compound, system, theory, remark, result
MoH2 adsorbed on Mo(110), -, rev-vdW-DF2, -, Bader net charge Q_ads -0.55 e; change in work function due to adsorption of one adsorbate per 1.12 nm² -0.21 eV; upper end of the adsorbate's harmonic vibrational spectrum 1297 cm^-1
O adatom on Ru(0001) with 1 ML of fcc-site H, surface coverage 0.99 /nm², r2SCAN+rVV10, "at best metastable, as a reacted form is lower in r2SCAN+rVV10; a bond of the surface opens", sum of the net atomic Bader charges over the adsorbate -0.86 e; ΔΦ_ads 0.12 eV; modulus of the adsorbate's Hirshfeld-projected spin magnetic moment 0.00 Bohr magnetons